Simulation summary

Task: estimate the r2SCAN result for an NbOI2-type monolayer of NbOCl2 (at +4% biaxial strain, in a form with the cell's two metals shifted opposite ways, on the polar form's lattice) (remark: not checked against measurements).
Answer: energy change on going from the polar form to this one 19.31 meV per 8-atom cell